Calculated properties

MgIr2Zn3Ge2 (P3m1); DFT-r2SCAN; ΔH$_f$: -0.36 eV/atom
SrCa$_3$Cu$_2$O$_6$ (Cm); r²SCAN+U; ΔH$_f$: -2.44 eV/atom
Ba$_2$Ag$_7$Zn$_2$ (C2/m); DFT-r2SCAN; ΔH$_f$: -0.12 eV/atom
In$_2$SiS$_3$ (P-1); r²SCAN+rVV10; formation energy relative to the convex hull: 83 meV atom⁻¹; cohesive energy per atom: 3.80 eV/atom; volumetric mass density: 3.91 g/cm^3